First-principles data

A free-standing 0.94 nm thick (111) film of Al3Sc [Pm-3m] (4 atomic layers, 300 K, current along [10-1]) was studied in PBEsol on rescaled r2SCAN geometries (remark: not checked against measurements), where its ballistic conductance per width (Fermi level shifted by +0.2 eV) equals 5.42 G₀/nm.
Within PBEsol on rescaled r2SCAN geometries, a freestanding 1.13 nm (10-11) film of tantalum disilicide [P6_222] (29-layer slab, Si-terminated on both sides, outermost Si–Si interlayer spacing 0.67 Å before relaxation, transport along [1-210] at 300 K) (remark: not checked against measurements) is found to have a ballistic conductance per width (Fermi level shifted by -0.2 eV) of 4.41 G₀/nm, a ballistic conductance per width (Fermi level shifted by -0.1 eV) of 3.71 G₀/nm, a ballistic conductance per width (Fermi level shifted by +0.1 eV) of 2.99 G₀/nm and a ballistic conductance per width (Fermi level shifted by +0.2 eV) of 2.20 G₀/nm.
Within RPBE on rescaled r2SCAN geometries, a freestanding 2 nm (0001) film of Al3Cu2 [P-3m1] (20-atomic-layer slab, both surfaces Al-terminated, unrelaxed spacing of 0.95 Å to the subsurface Cu layer, T = 300 K, transport along [11-20]) (remark: not checked against measurements; run without spin, though it may be magnetic) is found to have a ballistic conductance per width (Fermi level shifted by -0.2 eV) of 16.1 G₀/nm, a ballistic conductance per width (Fermi level shifted by -0.1 eV) of 15.6 G₀/nm, a ballistic conductance per width (Fermi level shifted by +0.1 eV) of 16.0 G₀/nm and a ballistic conductance per width (Fermi level shifted by +0.2 eV) of 16.0 G₀/nm.
A freestanding 0.5 nm (100) film of purple plague [Fm-3m] (3 atomic layers, Al-terminated on both sides, T = 300 K, transport along [001]) was studied in PBEsol + non-self-consistent spin-orbit coupling on rescaled r2SCAN geometries (remark: not checked against measurements), where its ballistic conductance per width equals 6.14 G₀/nm, its ballistic conductance per cross-sectional area equals 0.952 ×10¹⁵ S/m², its ratio to the bulk's ballistic conductance per area equals 1.44 and its ratio to the bulk's conductivity (at the same constant relaxation time) equals 1.18.
A freestanding 1.41 nm (112) film of HfAl3 [I4/mmm] (D0_22, 6 atomic layers thick, T = 300 K, transport along [1-10]) was studied in PBEsol on rescaled r2SCAN geometries (remark: not checked against measurements), where its ballistic conductance per width equals 6.32 G₀/nm, its ballistic conductance per cross-sectional area equals 0.348 ×10¹⁵ S/m², its ratio to the bulk's ballistic conductance per area equals 0.752 and its ratio to the bulk's conductivity (at the same constant relaxation time) equals 0.351.
A freestanding 0.67 nm (100) film of niobium phosphide [I4_1md] (slab of 4 atomic layers, ordered Cl adlayer (2.6 atoms/nm²) on the top surface, 300 K, transport along [001]) was studied in PBEsol + non-self-consistent spin-orbit coupling on rescaled r2SCAN geometries (remark: not checked against measurements), where its ballistic conductance per width (Fermi level shifted by -0.2 eV) equals 1.00 G₀/nm, its ballistic conductance per width (Fermi level shifted by -0.1 eV) equals 1.68 G₀/nm, its ballistic conductance per width (Fermi level shifted by +0.1 eV) equals 1.93 G₀/nm and its ballistic conductance per width (Fermi level shifted by +0.2 eV) equals 1.69 G₀/nm.
Within r2SCAN meta-GGA, a free-standing 0.68 nm thick (111) film of ScAl [Pm-3m] (7 atomic layers, both faces Al-terminated, 300 K, current along [10-1]) (remark: not checked against measurements) is found to have a ballistic conductance per width (Fermi level shifted by -0.2 eV) of 3.93 G₀/nm, a ballistic conductance per width (Fermi level shifted by -0.1 eV) of 2.34 G₀/nm, a ballistic conductance per width (Fermi level shifted by +0.1 eV) of 3.36 G₀/nm and a ballistic conductance per width (Fermi level shifted by +0.2 eV) of 2.59 G₀/nm.
Within PBEsol on rescaled r2SCAN geometries, a freestanding 0.63 nm (110) film of tantalum carbide [Fm-3m] (at 300 K, for charge transport in the [1-10] direction in a slab of 4 atomic planes) (remark: not checked against measurements) is found to have a ballistic conductance per width (Fermi level shifted by -0.2 eV) of 6.27 G₀/nm, a ballistic conductance per width (Fermi level shifted by -0.1 eV) of 6.30 G₀/nm, a ballistic conductance per width (Fermi level shifted by +0.1 eV) of 5.99 G₀/nm and a ballistic conductance per width (Fermi level shifted by +0.2 eV) of 5.70 G₀/nm.